triclinic GaPOS3 (space group P1) | r2SCAN | frequency of the lowest Γ-point optical mode (negative values denote imaginary frequencies) 94.66 cm^-1 | mean high-frequency relative permittivity 4.416 | zero-frequency electronic refractive index (directional average) 2.101